Computed values

Calculations on a defect pair of a Mg substitutional on Si and a Si-on-C antisite in 4H-silicon carbide (4H polytype, charge +3, spin 1/2, on the quasi-cubic site of C and the quasi-cubic site of Si, about Cs symmetry, nucleus: Si with 3 C at 1.83 to 1.91 Å and 1 Mg at 2.37 Å, with the most spin, mean of 2 alike) with r2SCAN on HSE06 geometries (remark: the isotropic part lacks core polarization) yield a ²⁹Si isotropic hyperfine coupling constant of -156 MHz and an anisotropic ²⁹Si hyperfine constant b (A∥ = a + 2b) of -37.8 MHz.
Calculations on one Se atom on suspended monolayer hexagonal BN with a 21.8° tilt boundary composed of pentagon and heptagon rings that has B–B bonds (the relaxed defect's two sides differ, and one is called the upper) with r2SCAN+rVV10 (remark: bonds of the sheet break open; the atom probably desorbs more easily than it passes) yield a zero-point correction to the barrier to pass through the sheet from where it lands (from above) of 0.00 eV.
Calculations on the reaction Ge-O-H* + ZnEt2 → Ge-O-ZnEt* + C2H6 (next cycle's ligand exchange; following O-H* + GeCl4 → O-GeCl3* + HCl and then O-GeCl3* + H2O → O-GeCl2(OH)* + HCl and then O-GeCl2(OH)* + H2O → O-GeCl(OH)2* + HCl and then O-GeCl(OH)2* + H2O → O-Ge(OH)3* + HCl; the grafted Ge is bonded to one O of the surface) on α-cristobalite SiO<sub>2</sub>(101) with a single-silanol surface concentration of 4.9 × 10¹⁴ cm⁻² (1.63 nm² cell) with transition-state theory on rev-vdW-DF2//r2SCAN+rVV10 (remark: r2SCAN+rVV10 missed its lab check on barriers) yield a log10(k/s⁻¹) from the adsorbed state at 300 °C of 5.9 and a log10(k/s⁻¹) from the adsorbed state at 400 °C of 6.9.
With r2SCAN+rVV10, we obtain for Nb_5 cluster on the clean MgO(100) surface (lowest heaped or upright form) a shortest Nb-Nb bond length in the cluster of 2.50 Å, a shortest interatomic distance to O in the surface of 2.21 Å, a cluster charge by Bader (QTAIM) partitioning of -0.06 e, a Hirshfeld net spin population N↑ − N↓ of the cluster of 0.8 μ_B and an adhesion energy relative to the free cluster frozen in its supported geometry (positive = bound) of 4.67 eV.
Calculations on F on 1L 1T-SnS<sub>2</sub> (one adsorbed atom) with rev-vdW-DF2 (remark: the same calculation in r2SCAN+rVV10 missed its lab check on barriers; the program warned about an electronic state) yield a surface migration energy by the hopping mechanism, easiest direction of 0.407 eV.
With HSE06, we obtain for a defect pair of a C substitutional on O and an O vacancy in ferroelectric orthorhombic hafnium oxide (charge +1, spin 1/2, on the O site with 4 Hf at a mean 2.18 Å and the O site with 4 Hf at a mean 2.18 Å, about C1 symmetry, nucleus: Hf with 5 O at 2.04 to 2.20 Å and 1 C at 2.18 Å, 2.18 Å from the atom with the most spin) (remark: this charge is never the stable one; the electron may be partly the host's own) a site spin magnetisation (Voronoi-cell integration) of 0.007 electrons, a net s-electron spin within the atom's projector augmented-wave sphere of -0.001 electrons and a d contribution to the site's PAW-sphere spin magnetisation of 0.005 electrons.
With r2SCAN+rVV10 on rescaled r2SCAN geometries, we obtain for He trapped at a vacancy of W in WN [Pm-3m] (He next to 4 N, including the vacancy's formation, He taken from He gas, removed W referred to the pure element) (remark: not checked against measurements) an energy of solution ΔE<sub>sol</sub> (ZPE not included) of 5.47 eV and a ΔE<sub>sol</sub> (with r2SCAN ZPE correction) of 5.58 eV.
With r2SCAN+rVV10//rev-vdW-DF2, we obtain for AlH<sub>2</sub>I/D0_23-ZrAl<sub>3</sub>(110) (Al-terminated) (remark: the same calculation in rev-vdW-DF2 missed its lab check) an adsorption energy E<sub>ads</sub> (negative = bound) of -2.55 eV and a formation energy with Al(s), HI(g) and H<sub>2</sub>(g) as reference states of -2.54 eV.
With HISS, we obtain for a Tc substitutional on Ti in tetragonal strontium titanate [I4/mcm] (net spin 1 μB at charge +2 and 2 μB at charge +1) (remark: depends on the cell's size; may include a distortion of the host itself; such barriers missed their lab check, and real ones can be far lower) a Marcus barrier for electron capture in charge state +2 of 0.53 eV and a non-radiative hole-capture barrier by Marcus theory, starting from charge state +1 of 0.07 eV.
Calculations on the reaction Ti(N(CH3)2)2Cl2* → Ti(CH3NCH2)(N(CH3)2)Cl2* + H* on Si-terminated C54-TiSi2(111) precovered with 7.3 CH3 per nm² (1.36 nm² cell) with harmonic transition-state theory on optB88-vdW//rev-vdW-DF2 (remark: the same calculation in rev-vdW-DF2 missed its lab check on clean surfaces' barriers; the surface itself rearranges; the layer rearranges into a lower form than its reference; an adsorbed state may be short-lived; the layer has a lower arrangement that the search missed; counts from the reactant's rearranged layer; may include a further rebuilding of the surface; may be too fast, as any rise to the separated fragments isn't counted) yield a 200 °C forward rate constant, log10(k/s⁻¹) of -1.8, a 300 °C forward rate constant, log10(k/s⁻¹) of 0.6 and a 400 °C forward rate constant, log10(k/s⁻¹) of 2.4.
Calculations on one impact of a neutral 25 eV Cl atom on freestanding monolayer h-BN (incident along the normal, on a line that passes 0.71 Å from B at the top and 0.73 Å from N at the top, slab at 0 K, depths below the host's highest atom, negative above it) with r2SCAN molecular dynamics (remark: one trajectory, not a mean) yield an instantaneous projectile kinetic energy (t = 0.8 fs) of 25.27 eV, an instantaneous projectile kinetic energy (t = 6.1 fs) of 25.37 eV, an instantaneous projectile kinetic energy (t = 11.5 fs) of 24.94 eV, an instantaneous projectile kinetic energy (t = 16.9 fs) of 20.46 eV, an instantaneous projectile kinetic energy (t = 22 fs) of 8.75 eV and an instantaneous projectile kinetic energy (t = 25.2 fs) of 3.60 eV.
With r2SCAN+rVV10 on rev-vdW-DF2 geometries, we obtain for an ordered monolayer of the sulfonic acid C6H6O3S (R-SO3H → RSO3* + ½ H2, R = phenyl) on bare Ir(111) (3.93 molecules per nm², 2 per cell) (remark: this kind of calculation missed its lab check; such changes were mostly too negative) a work function shift ΔΦ on coating of -3.24 eV.
Calculations on [Ge(C<sub>6</sub>H<sub>5</sub>O)(OH)<sub>5</sub>]2- (solvent: water) (octahedral, singlet, ligand bound by 1 phenolic O; ligand, in any protonation state: phenolate) with B3LYP-D4/C-PCM with no outer waters yield a Ge–O(phenolic) bond length of 1.990 Å, a min. bond length (Ge-OH) of 1.902 Å and a longest Ge–O(hydroxide) bond length of 1.919 Å.
Calculations on an In atom (with a share of the trapped electrons; neighbours O at 2.13, 2.22, 2.29 and 2.34 Å; nearest metal Zn at 2.55 Å; 1.93 Å from the defect) at an O vacancy with one H 4.0 Å away (charge -1; as H on metal; the missing O was bonded to 4 Zn; the metals nearest to the vacant site are In at 1.9 Å, Zn at 2.0 Å, Zn at 2.0 Å, Zn at 2.0 Å and In at 3.2 Å) in a-InZnO (In:Zn = 1:5) with LAK ΔSCF on r2SCAN geometries (remark: not checked against measurements; a learned potential made the glass; it may ionize in a larger cell; metals trap two of the electrons, and in HSE06 such forms are almost never as stable as charge +1; without the cell's charged background, about 0.2 eV higher per unit of positive charge) yield an In 3d BE shift vs. mean In BE of the defect-free film of -0.45 eV.
With HSE06 ΔSCF on r2SCAN geometries, we obtain for a defect pair of a Ge substitutional on Y and a Si substitutional on Y in cubic yttrium oxide [Ia-3] (charge +2, on the Y site with 6 O at 2.25 to 2.33 Å, atom: Si with 4 O at 1.66 to 1.69 Å, part of the defect) (remark: such values missed their lab check; the frozen core may make Si's shifts 10 to 20% too large) a Si 2p core-level shift with respect to Si_Y in the +1 charge state of 0.03 eV.
Calculations on the H-loss step SiH<sub>2</sub>Br<sub>2</sub>* → SiHBr<sub>2</sub>* + H* on the ScSi(010) slab (Sc/Si-terminated, bulk cell edges c < a < b) with harmonic transition-state theory on optB88-vdW//rev-vdW-DF2 (remark: the same calculation in rev-vdW-DF2 missed its lab check on barriers; it probably has a faster way to split; further bonds break past the saddle) yield a common logarithm of the reaction probability per molecule striking the surface from the gas at 300 °C of 0.0.
Calculations on gaseous Y(NHMe)3 (name: tris(methylamido)yttrium) with ωB97M-V without VV10//ωB97X-D3(BJ) yield a μ of 0.57 D.
With harmonic transition-state theory on optB88-vdW//rev-vdW-DF2, we obtain for the reaction Hf(cyclo[CCHCHCHCH])(N(CH3)2)3* → Hf(N(CH3)2)3* + cyclo[CCHCHCHCH]* on Si-terminated HfSi(210) (axes b < c < a) (remark: the same calculation in rev-vdW-DF2 missed its lab check on barriers) a log10 k<sub>b</sub> (s⁻¹ per site, unit coverages) at 300 °C of 0.5.
Calculations on the band of the antisymmetric Hf-Cl stretch of Cl bonded to Hf (mixed with the antisymmetric In-O stretch of OH bonded to three In; the lower in wavenumber of 2 such; one mode per cell) at the reacting site after the step O-H* + HfCl4 → O-HfCl3* + HCl on hydroxylated bixbyite In<sub>2</sub>O<sub>3</sub>(111) surface with 3.4 bridging OH/nm² (1.8 nm² cell) with rev-vdW-DF2 (remark: such values missed their lab check in r2SCAN+rVV10; noisy force constants; the product may have lower forms; less sure, as it couples to atoms that were held) yield a wave number (harmonic) of 292 cm⁻¹.
Calculations on an O atom (bonded to 1 In and 2 Ga; 3.98 Å from the defect) at interstitial H (charge -1; as a hydroxyl; nearest metals Zn at 2.4 Å, Zn at 2.4 Å, Zn at 2.4 Å, Ga at 2.6 Å and In at 2.7 Å) in a-InGaZnO (In:Ga:Zn = 1:3:2) with r2SCAN (remark: such values missed their lab check; a learned potential made the glass; metals trap two of the electrons, and in HSE06 such forms are almost never as stable as charge +1; includes a lasting rearrangement of the glass) yield a ¹⁷O C_Q of 4.95 MHz and an electric field gradient asymmetry parameter of 0.21.
Calculations on the Al knock-on in aluminum fluoride (α-AlF3 structure, bonded to 6 F, 176-atom cell at 0 K, kicked along [1 -0.14 -0.86 -0.18], 22° from pointing at a bonded neighbour, on a line that passes 0.5 Å from the F atom 4.1 Å ahead) with r2SCAN molecular dynamics yield a maximum kinetic energy of any atom other than the PKA at a recoil energy of 42.8 eV of 18.1 eV, a maximum kinetic energy of any atom other than the PKA at a recoil energy of 51.4 eV of 21.2 eV, a maximum kinetic energy of any atom other than the PKA at a recoil energy of 56.3 eV of 23.1 eV and a maximum kinetic energy of any atom other than the PKA at a recoil energy of 61.6 eV of 24.9 eV.
With rev-vdW-DF2 on r2SCAN+rVV10 geometries, we obtain for the reaction Si-N + H2S → Si-SH + H-N of one molecule with one Si-N bond in non-crystalline Si<sub>2</sub>N<sub>2</sub>O (at one 1.72 Å bond picked for a low transition state, with the attacked Si bonded to 1 O and 3 N, and the leaving N to 3 Si at angles of 87° and 122° to the bond) (remark: the same calculation in r2SCAN+rVV10 missed its lab check on reaction energies; a learned potential made the glass; the attacked bond doesn't fully break) a product-state energy with the free molecule plus empty glass as the zero of energy (negative = more stable) of 0.72 eV.
With r2SCAN, we obtain for an In atom (bonded to 4 O; to 5 O without the defect; 2.45 Å from the defect) at an O vacancy (charge 0; the missing O was bonded to 1 In, 1 Ga and 1 Zn; nearest metals Ga at 1.6 Å, Zn at 1.8 Å, In at 2.5 Å, Zn at 3.2 Å and Ga at 3.3 Å) in a-InGaZnO (In:Ga:Zn = 1:2:1) (remark: not checked against measurements; a learned potential made the glass; with the core hole its sign may differ) an In 1s XPS binding energy shift (initial-state approximation) referenced to the mean of all In sites in the defect-free film of 0.72 eV and a change in the atom's initial-state In 1s binding energy on introducing the defect of 0.50 eV.
Calculations on an added Ti atom in a-La<sub>2</sub>O<sub>3</sub> (Fermi level at mid-gap) with PBEsol on r2SCAN geometries (remark: not checked against measurements; a learned potential made the glass; this method may prefer other sites) yield a q of the most stable charge state of 4 e.
With optB88-vdW on rev-vdW-DF2 geometries, we obtain for an ordered monolayer of the carboxylic acid C12H22O2 (R-COOH → RCOO* + ½ H2, R = undec-10-enyl) on clean Au(111) single-crystal surface (4.58 molecules per nm², 1 per cell) (remark: not checked against measurements; without the herringbone reconstruction) a SAM formation energy per molecule vs the unfunctionalized surface and gas-phase precursor (negative if exothermic) of -0.99 eV.
With r2SCAN, we obtain for a V_O–H pair near the Al<sub>2</sub>SiO<sub>5</sub>/GaN(0001) heterointerface (0.8 Å into the amorphous Al2SiO5 from interface 1, the Ga face, (0001), of GaN against Al2SiO5) (remark: one site in one model; a lower structure may be missing; the passivant doesn't stay bonded at the defect; not checked against measurements) a passivation reaction energy E<sub>r</sub> (products minus reactants) using H<sub>2</sub> molecules as the reference, with the Fermi level halfway between the GaN band edges of -0.68 eV.
Calculations on an H atom (of a hydroxyl; nearest O at 0.980 and 1.78 Å; its O has Zn at 2.01 Å (which has 4 O), In at 2.24 Å (4 O)) at interstitial H (charge -1; as a hydroxyl; nearest metals Zn at 2.5 Å, Zn at 2.6 Å, In at 2.7 Å, In at 2.8 Å and In at 3.1 Å) in a-InGaZnO (In:Ga:Zn = 1:3:6) with HSE06 on r2SCAN geometries (remark: such values missed their lab check, which had only other elements; a learned potential made the glass; metals trap two of the electrons, and in HSE06 such forms are almost never as stable as charge +1) yield a quadrupolar coupling C_Q(²H) of 0.243 MHz and an electric field gradient asymmetry parameter of 0.04.
Calculations on a Ga atom (bonded to 4 O at 1.80 to 1.90 Å) (the lower in coupling of 2 such) in a-GaZnO (Ga:Zn = 2:1) (defect-free, quenched sample 5) with LAK on r2SCAN geometries (remark: such values missed their lab check; a learned potential made the glass) yield a quadrupole interaction constant C_Q of the ⁷¹Ga nucleus of 20.3 MHz.
Calculations on fluorine incorporated in place of oxygen in an amorphous In-Zn-O network (In-to-Zn ratio of 1 to 2) (mean over sites) with HISS (remark: a learned potential made the glass; not checked against measurements; a lower hop is often missed; one hop doesn't show how mobile it is) yield a minimum migration barrier for a single F hop in the +1 charge state of 1.25 eV.
With binary-encounter-Bethe (BEB) theory on G0W0 levels//ωB97X-D3(BJ), we obtain for gaseous ClO2F (name: fluorodioxochlorine) (remark: this method missed its lab check) a maximum total electron-impact ionization cross section of 6.70 Å².
Calculations on Ga on Zr's site next to Y on Zr's site in monoclinic ZrO2 [P21/c] (charge -2) with r2SCAN yield a Bader charge on a single O atom at 4.0 Å from the defect centre of -1.34 e and a Bader charge on a single O atom at 4.2 Å from the defect centre of -1.38 e.
Calculations on the reaction of Sn(CH<sub>3</sub>)<sub>2</sub>I<sub>2</sub> with HI to form Sn(CH<sub>3</sub>)I<sub>3</sub> and CH<sub>4</sub> in the gas phase with PW6B95-D3(BJ)//ωB97X-D3(BJ) (remark: the same calculation in ωB97M-V missed its lab check on activation energies) yield a H(TS) − H(separated reactants) at 298 K on the singlet (S = 0) surface of 105.0 kJ mol⁻¹.